(0 1 1)-oriented GaZn$_5$Zr$_6$ surface [Immm, No. 71], terminated by half a layer of Zn, with Zr, Zn, Zr, Zn, Zr and Ga beneath
functional: r2SCAN meta-GGA
work function Φ: 3.7 eV

(1 0 0)-oriented L21 InAg$_2$Y surface, terminated by 2 Ag, with YIn beneath
functional: r2SCAN meta-GGA
work function Φ: 4.1 eV